rhombohedral BaBe2VF8 (R-3, No. 148) by r²SCAN+U -> energy above the hull (EAH) 9 meV per atom, density 4.08 g/cm3
rhombohedral NiAl2Cr3S8 (R3m, No. 160) by r²SCAN -> magnetic moment 0.0 μB per atom
orthorhombic Sc6TiRh5 (Cmmm, No. 65) by r²SCAN -> main component Vzz of the EFG tensor at Ti -3.57 ×10²¹ V/m², EFG asymmetry (Ti) 0.42, absolute value of the nuclear quadrupole coupling constant of titanium 21.3 MHz, max. NQR freq. (Ti) 4.49 MHz
Rb2BaMgF6 (P21/c) by r²SCAN shifted to the HSE06 gap -> long-wavelength refractive index 1.45, ion-clamped dielectric constant 2.11, index of refraction at 589 nm 1.46, Δn (long-wavelength limit) 0.002, birefringence at 589 nm 0.002, Abbe number 97
monoclinic Tl2AgUS4 (P2/m, No. 10) by HSE06 -> calculated minimum direct band gap 0.89 eV
ScMnCoC2 (I-4m2) by r²SCAN -> Fermi-level DOS projected onto Sc 3d orbitals (per eV per Sc atom) 0.59, Fermi-level DOS projected onto Mn 3d orbitals (per eV per Mn atom) 0.95, Fermi-level DOS projected onto Co 3d orbitals (per eV per Co atom) 0.41, Fermi-level DOS projected onto C 2p orbitals (per eV per C atom) 0.15
tetragonal Cs2TiBr2F4 (I4/mmm, No. 139) by r²SCAN+rVV10 -> mean Cs Bader volume 36.3 Å3, mean Ti Bader volume 7.2 Å3, mean Br Bader volume 36.0 Å3, mean F Bader volume 16.4 Å3
hexagonal Sc3Au2In3 (P-62m, No. 189) by r²SCAN -> R(450 nm) 49 %, R(550 nm) 52 %, R(633 nm) 54 %, R(650 nm) 55 %